a-Ga-Zn-O (cation ratio Ga:Zn = 2:1), O atom (bonded to 3 Ga; 2.76 Å from the defect) at an O vacancy holding two H (charge +2; as one H on metal and a hydroxyl; the missing O was bonded to 2 Ga and 2 Zn; nearest metals Ga at 1.7 Å, Ga at 2.3 Å, Zn at 2.4 Å, Zn at 2.5 Å and Ga at 3.5 Å) / DFT (r2SCAN) (remark: such values missed their lab check; a learned potential made the glass) / ¹⁷O QCC (C_Q) 2.59 MHz / electric field gradient asymmetry parameter 0.17
Al(CH3CH(CH2)CH3)2Cl adsorbed on Al-terminated D023-ZrAl3(110) / rev-vdW-DF2 (remark: this method missed its lab check on binding energies; some starts fell apart, so it may be short-lived) / adsorption free energy in the harmonic approximation at 200 °C and 10 Pa -0.17 eV / adsorption free energy in the harmonic approximation at 300 °C and 10 Pa 0.13 eV / adsorption free energy in the harmonic approximation at 400 °C and 10 Pa 0.43 eV
monoclinic zirconia, N–N defect pair (N(O)–N(O)), charge +2, spin 1, on the O site with 3 Zr at a mean 2.09 Å and the O site with 3 Zr at a mean 2.09 Å, about C1 symmetry, nucleus: Zr with 6 O at 2.07 to 2.26 Å and 1 N at 2.28 Å, 2.28 Å from the atom with the most spin / PBEsol on HSE06 geometries (remark: the ground state is unsure; the isotropic part is numerically unsure by about 3 MHz; the isotropic part lacks core polarization) / isotropic component of the ⁹¹Zr hyperfine tensor -20.3 MHz
surface reaction HCHO_ads → HCO_ads + H_ads on Mo(110) with 2.9 × 10¹⁴ cm⁻² of preadsorbed (CH₃)₃CN, in-plane cell area 1.75 nm² / optB88-vdW//rev-vdW-DF2 (remark: the same calculation in rev-vdW-DF2 missed its lab check on clean surfaces' barriers; any barrier to entering the layer is left out) / apparent activation energy relative to the gas-phase reactant -1.74 eV
HZO in Pc, Si–N defect pair (Si(Hf)–N(O)), polar orthorhombic phase, Hf and Zr in alternate (001) planes, charge 0, spin 1/2, on the O site with 2 Hf and 1 Zr at a mean 2.11 Å, about C1 symmetry, nucleus: Si with 4 O at 1.68 to 1.98 Å and 1 N at 1.83 Å, part of the defect, 1.83 Å from the atom with the most spin / hybrid DFT (HSE06) (remark: this charge is never the stable one; the isotropic part lacks core polarization) / ²⁹Si a_iso 41.1 MHz / ²⁹Si anisotropic HFCC A_aniso (A∥ = A_iso + 2A_aniso) 0.85 MHz
hydrogen-terminated silicon (111) with one Si-H bond per top-layer atom, etch step (*Si)SiI3 + HI(g) → *SiH + SiI4(g) (HI breaking the last Si-Si back bond; once the site has reacted with 2 HI), simulation cell of 1.15 nm² / RPBE//r2SCAN+rVV10 (remark: not checked against measurements; may include the relief of strain in an etched pit; other bonds change too; the product probably lies well above its usual form) / energy of reaction for infinitely separated reactants and products -1.45 eV
a free-standing (011) film of 5 cation layers cut from polar orthorhombic (Pmn21) HfO2, indexed on a 3.4 × 5.1 × 3.8 Å cell, with 2 × (O replaced by 2 F) on each face per 43 Å² cell, faces named by its polarization as cut / r2SCAN+rVV10 (remark: not checked against measurements; the film left that phase as it relaxed, and what it became depends on the search) / mean bond length in cation plane 1 from the P+ surface 2.111 Å / mean bond length in cation plane 2 from the P+ surface 2.127 Å / mean bond length in cation plane 3 from the P+ surface 2.126 Å / mean bond length in cation plane 4 from the P+ surface 2.127 Å / mean bond length in cation plane 5 from the P+ surface 2.111 Å
adsorbate-free MgO(100), band of the C-H stretch of CH3 bonded to N (the 3rd highest in wavenumber of 3 such; 2 modes per cell) at the reacting site after the step SiMe3(NMe2) → SiMe3* + NMe2*, in-plane cell area of 1.4 nm² / rev-vdW-DF2 (remark: such values missed their lab check in r2SCAN+rVV10; the product may have lower forms) / intensity-weighted centroid of the harmonic frequencies 2629 1/cm
osmium monosilicide in Pm3̄m, free-standing [111] NW (diameter 0.44 nm), modeled as a periodic Os₃Si₃ cell of 6 atoms / RPBE on rescaled r2SCAN geometries / electronic density of states at the Fermi energy, N(EF) 0.947 states/(eV atom)
single Ar atom inserted into amorphous WN, no ZPVE, mean of per-cell values / RPBE on rescaled r2SCAN geometries (remark: not checked against measurements; leaves out a cell with no converged saddle; for H in metallic glasses such barriers are mostly above the measured ones; a learned potential made the glass) / permeation activation energy per atom relative to Ar gas 9.58 eV
intermediate of the gas-phase ligand exchange MgCp2 + AlCl3 → MgCpCl + AlCpCl2, singlet spin state, old bonds retained alongside the new / r2SCAN-D4//ωB97X-D3(BJ) (remark: not checked against measurements) / enthalpy change from the free reactants at 298 K -116.8 kJ mol⁻¹
Rh(CH2CHCHCH2)Cp adsorbed on Rh(111) precovered with 7.6 CO per nm², in-plane cell area 1.57 nm² / optB88-vdW//rev-vdW-DF2 (remark: the same calculation in rev-vdW-DF2 missed its lab check on clean surfaces) / formation energy (against Rh(CH2CHCHCH2)Cp(g)) -2.47 eV / E_ads − E_ads(clean surface), positive if weaker 0.34 eV
cubic lanthanum oxide in Ia3̄, Pb substitutional on La (Pb(La)), Wyckoff 8a site, 6-fold coordinated by O, mean neighbour distance 2.45 Å / DFT (r2SCAN) / number of unpaired electrons in the +1 charge state 0.0 / number of unpaired electrons in the -1 charge state 0.0 / number of unpaired electrons in the -2 charge state 1 / number of unpaired electrons in the -3 charge state 0.0 / on-site magnetic moment of Pb in the -2 charge state, integrated over the PAW sphere 0.19 μB
unsupported (101̄0) nanosheet of 6 cation layers taken from the wurtzite polymorph of ZnO (P6_3mc), dopants in the second cation layer: 1 Ca for Zn in a bare 2×1 cell of 34 Å² / one-shot HSE06 on r2SCAN+rVV10 orbitals and geometries (remark: not checked against measurements) / solution energy (taking up rock-salt CaO and giving off wurtzite ZnO) 0.519 eV per Ca
amorphous indium gallium zinc oxide with an atomic ratio of In:Ga:Zn = 1:4:1, O atom (bonded to 1 In, 1 Ga and 1 Zn at 1.89 to 2.07 Å), no defects, quench #3 / HSE06 on r2SCAN geometries (remark: such values missed their lab check; a learned potential made the glass) / ¹⁷O QCC (C_Q) 5.11 MHz
hydroxylated α-Al2O3(1-102), with 4.1 terminal OH and 4.1 bridging OH per nm², after adsorbing 6.6 HCl per nm², 1.22 nm² cell / r2SCAN+rVV10 (remark: a rebuilt layer, which a real surface needn't reach; the starting surface has a lower form) / valence band maximum of the slab's upper half relative to vacuum -8.03 eV / conduction band edge of the slab's upper half on the absolute (vacuum) scale -2.40 eV
4H-SiC in P63mc, As on Si's site next to a vacancy of Si, on the quasi-cubic site of Si and the quasi-cubic site of Si, net spin 2 μB at charge -1 and 1 μB at charge -2 / hybrid DFT (HSE06) (remark: the spin is unsure; from an extrapolated curve; such barriers missed their lab check, and real ones can be far lower) / classical barrier for electron capture at charge state -1 (configuration-coordinate diagram) 0.22 eV
ZnO in the flat-layer P6_3/mmc-type hexagonal structure (planarity imposed), cation sites 12.5% occupied by In and 6.25% vacant for charge neutrality, cell and ions relaxed to zero stress, single Zn₃₉In₆O₄₈ SQS cell / r2SCAN+rVV10 / Q_Bader(Zn), mean 1.31 e / Q_Bader(In), mean 1.89 e / Q_Bader(O), mean -1.30 e
gas-phase dissociative ionization e⁻ + NbCl5(PMe3) → NbCl5 + PMe3⁺ + 2 e⁻ / PBE0-D3(BJ)//ωB97X-D3(BJ) (remark: not checked against measurements) / thermochemical onset at 0 K 8.97 eV
N on O's site with added H near the interface of amorphous SiO2 on amorphous InGaZnO4, 6.3 Å into the amorphous InGaZnO4 from interface 2 / hybrid DFT (HSE06) (remark: one site in one model; the passivant doesn't stay bonded at the defect) / net spin moment of the cell at charge +4 0.00 μB
N vacancy near the interface of SiO2 on Si3N4 (model 2), distance to interface 2 = 2.2 Å, in a-Si₃N₄, Si coordination number 3 / TASK (remark: one site in one model; the same calculation in HSE06 missed its lab check) / (+1/-1) charge transition level above the VBM of amorphous Si₃N₄ 2.47 eV
N₂_i molecule in a-In-Ga-Zn-O at an In:Ga:Zn atomic ratio of 2:2:1 / DFT (r2SCAN) (remark: a learned potential made the glass; not checked against measurements; a lower hop is often missed; one hop doesn't show how mobile it is; the sites that gave a value needn't be typical) / standard deviation of the lowest single-hop N₂ migration barrier over void-adjacent sites in charge state 0 0.49 eV
single Br atom inserted into amorphous Ti₃₅Si₂₂N₄₃, in one cell, at the most stable site, with nearby atoms Ti 2.57, Ti 2.61, Ti 2.70, Ti 2.73, N 2.76, Ti 2.87, N 2.92 Å away / DFT (r2SCAN) (remark: a most stable site has a host atom moved to another place, and a lower one may have been missed; a learned potential made the glass) / AIM charge of Br -0.74 e / approximate partial volume of Br 16.5 Å3 / change in total magnetic moment of the supercell when Br is added 1.12 μB / max. host atom displacement (Ti moves most) 2.17 Å
Cl-doped 2H-MoSe₂ (P63/mmc) with 1.56% of Se sites substituted (5.0×10²⁰ cm⁻³), 3D bulk layered phase, charge-neutral ordered dopants, undoped r2SCAN+rVV10 cell, 3m dopant site, no spin-orbit / LAK on r2SCAN+rVV10 geometries (remark: not checked against measurements; another form is close in energy, and other methods may prefer it) / doping-induced energy shift of the bottom level of the split CB edge manifold -0.073 eV / spectral weight carried by the lowest level arising from the conduction-band-edge splitting 57 % / doping-induced shift of the second-lowest level of the split conduction band edge -0.011 eV / spectral weight carried by the second-lowest level arising from the conduction-band-edge splitting 35 %
clean Ge(100)-p(2×2) with buckled dimers, surface Ge atom (bonded to 3 Ge, and to N of the adsorbate; 0.6 Å below the adsorbate-free surface's top heavy atom) beside intact adsorbed benzotriazole, surface concentration Γ = 0.78 nm⁻² / r2SCAN ΔSCF on r2SCAN+rVV10 geometries (remark: its lab check passed, but had no case like this; a 3p hole stands in for the 3d one) / Ge 3d5/2 core-level binding energy (CLBE, from the surface's pre-adsorption vacuum level, aligned to one measured peak) 34.20 eV / Ge 3d5/2 core-level shift with respect to the substrate line 0.40 eV / initial-state Ge 3d5/2 chemical shift referenced to the substrate signal 0.26 eV / final-state contribution to the Ge 3d5/2 core-level shift relative to the substrate peak 0.14 eV
a-In-Zn-O (cation ratio In:Zn = 1:3), O atom (neighbours Zn at 1.90 Å (which has 4 O), Zn at 1.94 Å (4 O), Zn at 1.98 Å (4 O), Zn at 2.25 Å (5 O); 2.56 Å from the defect) at interstitial H (charge -1; as H on metal; nearest metals In at 1.8 Å, Zn at 2.5 Å, Zn at 2.6 Å, Zn at 2.7 Å and Zn at 3.2 Å) / r2SCAN ΔSCF (remark: not checked against measurements; a learned potential made the glass; usually not the lowest form at this charge; without the cell's charged background, about 0.2 eV higher per unit of positive charge) / O 1s XPS binding energy shift vs. the mean over O atoms in the defect-free film -0.66 eV
one substitutional zirconium atom on the molybdenum sublattice 4.6 Å beneath the Mo/Si-terminated (110) facet of tetragonal-phase MoSi₂ / BEEF-vdW on rescaled rev-vdW-DF2 geometries (remark: the same calculation in rev-vdW-DF2 missed its lab check on pure metals) / E_sub (Zr replacing Mo, solid Zr and Mo as references) 1.07 eV
Ga7AlAs8 in F-43m, Ba on Ga's site, an ordered alloy, on the 24g site with 4 As neighbours at a mean 2.46 Å / G₀W₀@r2SCAN + r2SCAN relaxation energies (remark: spin-orbit coupling matters here, and is left out; not converged with the cell's size; not checked against measurements) / (−/0) CTL above the VBM 0.78 eV
Ti5Si3 in P63/mcm, interstitial Cl, most stable site, Cl next to 6 Ti, Cl taken from HCl with release of H2 / DFT (r2SCAN) (remark: not checked against measurements) / solution energy without ZPE correction -0.78 eV / ZPE-corrected solution energy -0.77 eV
sphalerite-type ZnS(110), clean surface, etch step *SH + *SH → *S + H2S(g) (H2S forming from SH and a neighbouring SH; once the site has reacted with 2 HF), surface area of 1.22 nm² per cell / RPBE//r2SCAN+rVV10 (remark: not checked against measurements; the initial surface has a lower form; the initial surface may have a lower form) / reaction energy including product desorption -0.60 eV / reaction energy with the adsorbed products as the final state -0.83 eV
interstitial O near the interface of SiO2 on Si0.75Ge0.25(110) strained to Si, 3.3 Å into the amorphous SiO2 from interface 1, bonded to 2 Si at charge 0, bonded to 2 Si at charge -2 / hybrid DFT (HSE06) (remark: one site in one model; its rebonding leaves an atom further out short of a bond) / net spin moment of the cell at charge -1 1 μB / minimum bond length at the O atom (O–Si bond), charge state -1 1.606 Å / net atomic charge on the O atom from IAO population analysis, charge state -1 -0.91 e / largest Hirshfeld atomic magnetic moment, on Si, in charge state -1 0.52 μB
polar o-ZrO₂ co-doped with cation-site V (3.12%) and anion-site N (1.56%), cell relaxed to zero stress, single Zr₃₁VO₆₃N SQS, all units switched together via the tetragonal structure / DFT-LDA (remark: not checked against measurements) / energy barrier for polarization reversal 37.8 meV per formula unit / energy difference between the reversed and initial states at fixed dopant positions 2.8 meV per formula unit / switched charge density along c divided by two (Ps) 54.2 μC/cm2